| Crystal | Space group | Case | Functional | Remark | Result |
|---|---|---|---|---|---|
| monoclinic Sb5 Se1 Y6(010) slab | C2/m | thickness t = 19.2 Å | HSE03 | doubtful: it includes the strain energy of another functional's geometry | surface energy 1.14 J/m^2 |
| tetragonal Ca1 O4 W1 | I41/amd | Ta_W, site fraction 1/6 | hybrid DFT (HSE06) | - | computed largest gap near E_F 5.035 eV; computed electronic gap between occupied and empty levels 0.751 eV; net magnetic moment of the simulation cell (spin only) 1 Bohr magnetons; largest local magnetic moment (spin contribution) 0.253 Bohr magnetons |
| ilmenite-type NiTiO3 | - | Nb_Ti, site fraction 1/8 | DFT (r2SCAN) | not the ground state | net magnetic moment of the simulation cell (spin only) 15 Bohr magnetons; largest local magnetic moment (spin contribution) 1.637 Bohr magnetons |
| BaMg2Ag2Ga2 | R-3m | (11-20) surface, 11.3 Å film | PET-OMat-S (machine-learned potential) | - | surface energy 0.64 J/m^2 |